SrCaSn [Pnma]
functional: HSE06 hybrid DFT
magnetization M: 0.00 μB/atom

Na2ZrGeO5 [P21/c]
functional: r2SCAN meta-GGA
magnetization M: 0.00 μB/atom

TiGeTe<sub>4</sub> [Cmc2<sub>1</sub>]
functional: rev-vdW-DF2
magnetization M: 0.00 μB/atom

silver tetrathiophosphate (Ag<sub>3</sub>PS<sub>4</sub>) [Pmn2<sub>1</sub>]
functional: r2SCAN meta-GGA
magnetization M: 0.00 μB/atom

BiZn<sub>8</sub>Ta<sub>7</sub>O<sub>28</sub> [Cm]
functional: r²SCANh
magnetization M: 0.00 μB/atom

CeZrIn<sub>6</sub> [P4/mmm]
functional: DFT (PBEsol)
remark: the magnetic order is undecided
magnetization M: 0.06 μB/atom

epsilon-dititanium nitride
functional: r²SCAN+rVV10
magnetization M: 0.00 μB/atom

Tb2TeS2 [Immm]
functional: r²SCAN+rVV10
remark: 4f moments left out
magnetization M: 0.00 μB/atom